Simulation summary

PBEsol run on CoCu3In2 in Cm finished: heat of formation = 0.14 eV/atom
PET-OMat-S (machine-learned potential) run on FeLaPtScZn4 in #38 finished: heat of formation = -0.35 eV/atom
HSE06 run on PbTe4Zn3 in #160 finished: heat of formation = -0.49 eV/atom
r2SCAN+SOC run on Y3PdIn5 in P-62m finished: heat of formation = -0.74 eV/atom
SevenNet-l3i5 (machine-learned potential) run on Co2Ni4PdRu in #115 finished: heat of formation = 0.08 eV/atom
N12 run on Al2CoMnPd2Ti2 in #115 finished: heat of formation = -0.57 eV/atom
r2SCAN run on CaBi2HfO6 in P-6m2 finished: heat of formation = -2.21 eV/atom
r2SCAN run on Al5IrTi4 in #123 finished: heat of formation = -0.56 eV/atom